{"formula": "aqueous-phase oxidation of GeH2(SiH3)-SiH3 (a model cluster for SiGe) with H2O2 at the Ge-Si bond", "case": "1 further explicit water, etchant at 1 mol/L, an alternative to the lowest path found, one-step oxidation", "xc": "PBE0-D3(BJ)/SMD//B3LYP-D4", "remark": "this method missed its lab check; ωB97M-V's barriers for Ge and SiGe are far above those from measured etch rates", "Gibbs energy barrier at 25 °C (largest rise from the reactants or any minimum reached first) [kJ/mol]": 145.6}
{"formula": "H2O2-mediated oxidation of the silicon model compound SiH(SiH3)2–H at the Si–H bond in aqueous solution", "case": "1 further explicit water, etchant at 1 mol/L, an alternative to the lowest path found, one-step oxidation", "xc": "r2SCAN-D4/SMD//B3LYP-D4", "remark": "this method missed its lab check", "Gibbs energy barrier at 25 °C (largest rise from the reactants or any minimum reached first) [kJ/mol]": 126.4}
{"formula": "aqueous oxidation of the Si-H bond of Si(CH3)3-H (a cluster model of hydrogen-rich SiC or SiCO) by peracetic acid", "case": "3 extra explicit waters, c(etchant) = 1 mol/L, oxidation in one step", "xc": "r2SCAN-D4/SMD//B3LYP-D4", "remark": "this method missed its lab check; B3LYP-D4 and ωB97M-V disagree, so the saddle may be misplaced", "Gibbs energy barrier at 25 °C (largest rise from the reactants or any minimum reached first) [kJ/mol]": 66.8, "log10 of the Eyring rate per bond in s⁻¹ (25 °C, 1 mol/L of etchant)": 1.1}
{"formula": "Ge-O bond breaking by H2O2(aq), without O-O scission, in SiGe modeled as a Ge(SiH3)3-OH cluster", "case": "3 more waters included explicitly, 1 mol dm⁻³ etchant, proceeds directly with no adduct", "xc": "ωB97M-V/SMD//B3LYP-D4", "remark": "this method missed its lab check", "Gibbs energy barrier at 25 °C (largest rise from the reactants or any minimum reached first) [kJ/mol]": 100.9, "log10 of the Eyring rate per bond in s⁻¹ (25 °C, 1 mol/L of etchant)": -4.9, "log10 of the second-order Eyring rate constant per bond in L mol⁻¹ s⁻¹ (25 °C, dilute limit)": -4.9}
{"formula": "aqueous Zr-O scission with H2SO4 as the etching species (Zr(OH)3-OZr(OH)3 cluster for ZrO2)", "case": "pathway via initial coordination of the entering group to the metal, an alternative to the lowest one located, 3 additional explicit waters, preassembled etchant at 1 mol/L", "xc": "ωB97M-V/SMD//B3LYP-D4", "remark": "this method missed its lab check; the metal has fewer neighbors than in many solids, so may react far more easily than its film; the metal may hold too few waters; ωB97M-V's barriers on metals are below measured ones; forms with a further bridge, which can be much lower, were left out", "Gibbs energy barrier at 25 °C (largest rise from the reactants or any minimum reached first) [kJ/mol]": 51.2}
{"formula": "the aqueous cleavage of the B-O bond of B(OH)2-OSi(OH)3 (a cluster model of borosilicate glass) by acid hydrolysis with H3O⁺", "case": "2 further explicit waters, etchant at 1 mol/L, associative path", "xc": "LC-ωPBE-D3(BJ)/SMD//B3LYP-D4", "remark": "this method missed its lab check; probably too high, as the hydronium must stay beside the bond", "Gibbs energy barrier at 25 °C (largest rise from the reactants or any minimum reached first) [kJ/mol]": 63.3, "log10 of the Eyring rate per bond in s⁻¹ (25 °C, 1 mol/L of etchant)": 1.7}
{"formula": "the aqueous oxidation of the Si-Si bond of Si(OH)F-Si on an edge of a ten-atom cage cut from silicon and capped with H, as on a (100) face (a cluster model of silicon) by peracetic acid with HF", "case": "3 further explicit waters, etchant at 1 mol/L, its parts already together, an alternative to the lowest path found, multistep oxidation", "xc": "PBE0-D3(BJ)/SMD//B3LYP-D4", "remark": "this method missed its lab check", "Gibbs energy barrier at 25 °C (largest rise from the reactants or any minimum reached first) [kJ/mol]": 58.7}
{"formula": "Ge(GeH3)F2-H + CH3CO3H reaction (Ge–H oxidation in water, Ge cluster model)", "case": "3 extra explicit H2O, [etchant] = 1 M, one-step oxidation, not the lowest path found", "xc": "r2SCAN-D4/SMD//B3LYP-D4", "remark": "this method missed its lab check; ωB97M-V's barriers for Ge and SiGe are far above those from measured etch rates", "Gibbs energy barrier at 25 °C (largest rise from the reactants or any minimum reached first) [kJ/mol]": 66.1}
{"formula": "the aqueous cleavage of the Si-N bond of Si(OSiH3)(NH2)2-NHSiH3 (a cluster model of silicon oxynitride) by HF with H3PO4", "case": "3 further explicit waters, etchant at 1 mol/L, its parts already together, associative path", "xc": "PBE0-D3(BJ)/SMD//B3LYP-D4", "remark": "this method missed its lab check; probably overstates the barrier, as another protonated group would leave first; another of the molecules may react from a side branch more easily; ωB97M-V's Si-N barriers are far below those from measured etch rates", "Gibbs energy barrier at 25 °C (largest rise from the reactants or any minimum reached first, even off the path) [kJ/mol]": 80.3, "log10 of the Eyring rate per bond in s⁻¹ (25 °C, 1 mol/L of preassociated etchant)": -1.3}
{"formula": "acidic Si–C hydrolysis (cluster: Si(OH)3-CH3, model for: low-k SiCOH, etchant: aq. H3O⁺)", "case": "6 additional explicit H₂O, etchant at 1 mol L⁻¹, alternative pathway (direct, no adduct) rather than the lowest found", "xc": "r2SCAN-D4/SMD//B3LYP-D4", "remark": "this method missed its lab check; probably too high, as the hydronium must stay beside the bond", "Gibbs energy barrier at 25 °C (largest rise from the reactants or any minimum reached first) [kJ/mol]": 163.3}
{"formula": "breaking of the Si-O bond by H2O attack on Si(CH3)(OH)2-OH (a molecular model of low-k organosilicate) in aqueous media", "case": "in pure water, 3 extra waters treated explicitly, associative pathway other than the most favorable one found", "xc": "ωB97M-V/SMD//B3LYP-D4", "remark": "this method missed its lab check", "Gibbs energy barrier at 25 °C (largest rise from the reactants or any minimum reached first) [kJ/mol]": 116.7}
{"formula": "aqueous Ti-O scission with OH⁻ as the etching species (Ti(OH)3-OTi(OH)3 cluster for TiO2)", "case": "extra explicit H2O: 4, etchant: 1 mol/L, reaction type: hydrolysis", "xc": "PBE0-D3(BJ)/SMD//B3LYP-D4", "remark": "this method missed its lab check; the metal has fewer neighbors than in many solids, so may react far more easily than its film; the metal may hold too few waters; ωB97M-V's barriers on metals are below measured ones; forms with a further bridge, which can be much lower, were left out", "Gibbs energy barrier at 25 °C (largest rise from the reactants or any minimum reached first) [kJ/mol]": 44.1, "log10 of the Eyring rate per bond in s⁻¹ (25 °C, 1 mol/L of etchant)": 5.1}
{"formula": "aqueous oxidation of the Si-H bond of SiH-H on an edge of a ten-atom cage cut from silicon and capped with H, as on a (100) face (a cluster model of silicon) by H2SO5", "case": "microsolvated by 3 additional waters, 1 M etchant with its components preassociated, oxidation in a single step", "xc": "r2SCAN-D4/SMD//B3LYP-D4", "remark": "this method missed its lab check; B3LYP-D4 and ωB97M-V disagree, so the saddle may be misplaced", "Gibbs energy barrier at 25 °C (largest rise from the reactants or any minimum reached first) [kJ/mol]": 76.2, "log10 of the Eyring rate per bond in s⁻¹ (25 °C, 1 mol/L of preassociated etchant)": -0.6}
{"formula": "acid hydrolysis of the Al–Sb bond in the AlSb cluster model Al(OH)2(H2O)-SbH2 by aqueous H3O⁺", "case": "extra explicit H2O: 3, etchant: 1 mol/L, reaction type: hydrolysis", "xc": "ωB97M-V/SMD//B3LYP-D4", "remark": "this method missed its lab check; the metal has fewer neighbors than in many solids, so may react far more easily than its film; the metal may hold too few waters; ωB97M-V's barriers on metals are below measured ones", "Gibbs energy barrier at 25 °C (largest rise from the reactants or any minimum reached first) [kJ/mol]": 23.6, "log10 of the Eyring rate per bond in s⁻¹ (25 °C, 1 mol/L of etchant)": 8.7}
{"formula": "H2O2-mediated oxidation of the Si-Si bond of SiH3-SiH3 (cluster model for Si) in water", "case": "no supplementary explicit waters, 1 mol·L⁻¹ etchant, one-step oxidation pathway", "xc": "ωB97M-V/SMD//B3LYP-D4", "remark": "this method missed its lab check", "Gibbs energy barrier at 25 °C (largest rise from the reactants or any minimum reached first) [kJ/mol]": 159.9, "log10 of the Eyring rate per bond in s⁻¹ (25 °C, 1 mol/L of etchant)": -15.2, "log10 of the second-order Eyring rate constant per bond in L mol⁻¹ s⁻¹ (25 °C, dilute limit)": -15.2}
{"formula": "the aqueous cleavage of the Si-Si bond of SiH3-SiH3 (a cluster model of silicon) by water", "case": "1 further explicit water, in pure water, direct path with no adduct", "xc": "DLPNO-CCSD(T)/CBS//B3LYP-D4 plus ωB97M-V/SMD solvation", "remark": "this method missed its lab check", "Gibbs energy barrier at 25 °C (largest rise from the reactants or any minimum reached first) [kJ/mol]": 167.2, "log10 of the Eyring rate per bond in s⁻¹ (25 °C, in pure water)": -16.5}
{"formula": "Si–O bond cleavage in the aluminum silicate cluster model SiF3–OAl(OH)2(H2O) by F⁻ in aqueous solution", "case": "extra explicit waters: 3, etchant: 1 M, mechanism: associative", "xc": "ωB97M-V/SMD//B3LYP-D4", "remark": "this method missed its lab check; the metal has fewer neighbors than in many solids, so may react far more easily than its film; the metal may hold too few waters; forms with a further bridge, which can be much lower, were left out", "Gibbs energy barrier at 25 °C (largest rise from the reactants or any minimum reached first) [kJ/mol]": 30.5, "log10 of the Eyring rate per bond in s⁻¹ (25 °C, 1 mol/L of etchant)": 7.4}
{"formula": "aqueous cleavage of the Zn-O bond of Zn(OH)(H2O)2-OZn(OH)(H2O)2 (a cluster model of an oxide of In, Ga, Zn or Sn, such as IGZO or ITO) by HF with H3O⁺", "case": "3 additional explicit water molecules, 1 M preassociated etchant, incoming ligand binds to the metal first", "xc": "ωB97M-V/SMD//B3LYP-D4", "remark": "this method missed its lab check; the metal has fewer neighbors than in many solids, so may react far more easily than its film; the metal may hold too few waters; ωB97M-V's barriers on metals are below measured ones; forms with a further bridge, which can be much lower, were left out", "Gibbs energy barrier at 25 °C (largest rise from the reactants or any minimum reached first) [kJ/mol]": 33.8, "log10 of the Eyring rate per bond in s⁻¹ (25 °C, 1 mol/L of preassociated etchant)": 6.9}
{"formula": "oxidative reaction between the HO2⁻ ion and the Si–H bond of SiH(SiH3)2–H (a molecular model of silicon) in aqueous medium", "case": "multistep oxidation in 1 M etchant with 2 extra explicit solvent waters", "xc": "LC-ωPBE-D3(BJ)/SMD//B3LYP-D4", "remark": "this method missed its lab check", "Gibbs energy barrier at 25 °C (largest rise from the reactants or any minimum reached first) [kJ/mol]": 112.2, "log10 of the Eyring rate per bond in s⁻¹ (25 °C, 1 mol/L of etchant)": -6.9}
{"formula": "aqueous oxidation of the Si-H bond of SiH(CH3)2-H (a cluster model of hydrogen-rich SiC or SiCO) by H2O2", "case": "pathway other than the lowest located, oxidation via two or more elementary steps, 3 additional waters treated explicitly, 1 molar etchant", "xc": "ωB97M-V/SMD//B3LYP-D4", "remark": "this method missed its lab check", "Gibbs energy barrier at 25 °C (largest rise from the reactants or any minimum reached first) [kJ/mol]": 158.5}
{"formula": "aqueous oxidation of the Si(OH)F-Si back bond at an edge site of an H-capped Si10 cluster modelling silicon (100), by H2O2 with HF", "case": "3 extra explicit H2O, preassociated etchant at 1 mol/L, multistep oxidation", "xc": "ωB97M-V/C-PCM//B3LYP-D4", "remark": "this method missed its lab check", "Gibbs energy barrier at 25 °C (largest rise from the reactants or any minimum reached first) [kJ/mol]": 72.1, "log10 of the Eyring rate per bond in s⁻¹ (25 °C, 1 mol/L of preassociated etchant)": 0.2}
{"formula": "the aqueous cleavage of the Si-Si bond of SiF3-SiH2PH2 (a cluster model of phosphorus-doped silicon) by HF2⁻", "case": "3 further explicit waters, etchant at 1 mol/L, associative path", "xc": "PBE0-D3(BJ)/SMD//B3LYP-D4", "remark": "this method missed its lab check", "Gibbs energy barrier at 25 °C (largest rise from the reactants or any minimum reached first) [kJ/mol]": 58.4, "log10 of the Eyring rate per bond in s⁻¹ (25 °C, 1 mol/L of etchant)": 2.6}
{"formula": "peracetic acid oxidation of the Si–C bond of the low-k organosilicate model cluster Si(OSiH3)2(OH)–CH3 in water", "case": "multistep oxidation in 1 M etchant with 3 extra explicit solvent waters", "xc": "PBE0-D3(BJ)/SMD//B3LYP-D4", "remark": "this method missed its lab check", "Gibbs energy barrier at 25 °C (largest rise from the reactants or any minimum reached first) [kJ/mol]": 139.3, "log10 of the Eyring rate per bond in s⁻¹ (25 °C, 1 mol/L of etchant)": -11.6}
{"formula": "acid hydrolysis of the Zn–Se bond in the ZnSe cluster model Zn(OH)(H2O)2-SeH by aqueous H3O⁺", "case": "extra explicit H2O: 3, etchant: 1 mol/L, reaction type: hydrolysis", "xc": "r2SCAN-D4/SMD//B3LYP-D4", "remark": "this method missed its lab check; the metal has fewer neighbors than in many solids, so may react far more easily than its film; the metal may hold too few waters; ωB97M-V's barriers on metals are below measured ones", "Gibbs energy barrier at 25 °C (largest rise from the reactants or any minimum reached first) [kJ/mol]": 47.7, "log10 of the Eyring rate per bond in s⁻¹ (25 °C, 1 mol/L of etchant)": 4.4}
{"formula": "reaction of Si(SiH3)2F-SiH3 with H2O2/HF in water (Si-Si bond oxidation, silicon cluster model)", "case": "3 extra explicit H2O, preassociated etchant at 1 mol/L, multistep oxidation", "xc": "r2SCAN-D4/SMD//B3LYP-D4", "remark": "this method missed its lab check", "Gibbs energy barrier at 25 °C (largest rise from the reactants or any minimum reached first) [kJ/mol]": 54.3, "log10 of the Eyring rate per bond in s⁻¹ (25 °C, 1 mol/L of preassociated etchant)": 3.3}
{"formula": "aqueous cleavage of the Sn-O bond of Sn(OH)3-OIn(OH)2(H2O) (a cluster model of an oxide of In, Ga, Zn or Sn, such as IGZO or ITO) by HF with H3O⁺", "case": "pathway via initial coordination of the entering group to the metal, an alternative to the lowest one located, 3 additional explicit waters, preassembled etchant at 1 mol/L", "xc": "ωB97M-V/C-PCM//B3LYP-D4", "remark": "this method missed its lab check; the metal has fewer neighbors than in many solids, so may react far more easily than its film; the metal may hold too few waters; ωB97M-V's barriers on metals are below measured ones; forms with a further bridge, which can be much lower, were left out", "Gibbs energy barrier at 25 °C (largest rise from the reactants or any minimum reached first) [kJ/mol]": 47.0}
{"formula": "aqueous cleavage of the Si-O bond of Si(OH)3-OSO2OH (a cluster model of SiO2 in sulfuric acid) by H3PO4 with H3O⁺", "case": "1 M pre-complexed etchant, +3 explicit H2O, associative route, alternative to the lowest route found", "xc": "r2SCAN-D4/SMD//B3LYP-D4", "remark": "this method missed its lab check", "Gibbs energy barrier at 25 °C (largest rise from the reactants or any minimum reached first) [kJ/mol]": 46.7}
{"formula": "HF2⁻ attack in water that cleaves the Ge–O bond of Ge(OH)F2-OSiH3 (a molecular model of SiGe oxide)", "case": "associative alternative to the lowest reaction path identified, at 1 M etchant with 3 more explicit waters", "xc": "ωB97M-V/C-PCM//B3LYP-D4", "remark": "this method missed its lab check; rough, as a constrained structure stands in for a saddle", "Gibbs energy barrier at 25 °C (largest rise from the reactants or any minimum reached first) [kJ/mol]": 38.7}
{"formula": "H3PO4-driven Si-O bond-breaking step of Si(CH3)2-O within the low-k organosilicate model ring Si(CH3)2O(SiH2O)2, in water", "case": "associative alternative to the lowest reaction path identified, at 1 M etchant with 3 more explicit waters", "xc": "ωB97M-V/SMD//B3LYP-D4", "remark": "this method missed its lab check", "Gibbs energy barrier at 25 °C (largest rise from the reactants or any minimum reached first) [kJ/mol]": 102.7}
{"formula": "aqueous Al-As scission with HF as the etching species (Al(OH)2(H2O)-AsH2 cluster for AlAs)", "case": "3 additional explicit water molecules, 1 M etchant, pathway in which the metal first binds the incoming group", "xc": "PBE0-D3(BJ)/SMD//B3LYP-D4", "remark": "this method missed its lab check; the metal has fewer neighbors than in many solids, so may react far more easily than its film; the metal may hold too few waters; ωB97M-V's barriers on metals are below measured ones", "Gibbs energy barrier at 25 °C (largest rise from the reactants or any minimum reached first) [kJ/mol]": 44.0, "log10 of the Eyring rate per bond in s⁻¹ (25 °C, 1 mol/L of etchant)": 5.1}
{"formula": "Si(NHSiH3)2F-NHSiH3 + CH3COOH in aqueous solution, Si-N bond cleavage (silicon nitride cluster model)", "case": "extra explicit waters: 3, etchant: 1 M, mechanism: associative", "xc": "ωB97M-V/C-PCM//B3LYP-D4", "remark": "this method missed its lab check; ωB97M-V's Si-N barriers are far below those from measured etch rates", "Gibbs energy barrier at 25 °C (largest rise from the reactants or any minimum reached first) [kJ/mol]": 61.9, "log10 of the Eyring rate per bond in s⁻¹ (25 °C, 1 mol/L of etchant)": 2.0}
{"formula": "splitting of the silicon–nitrogen bond of SiF2-NH in the SiF2NH(SiH2NH)3 ring, a molecular model of silicon nitride, on reaction with H3PO4 in water", "case": "associative alternative to the lowest reaction path identified, at 1 M etchant with 3 more explicit waters", "xc": "ωB97M-V/SMD//B3LYP-D4", "remark": "this method missed its lab check; ωB97M-V's Si-N barriers are far below those from measured etch rates", "Gibbs energy barrier at 25 °C (largest rise from the reactants or any minimum reached first) [kJ/mol]": 51.1}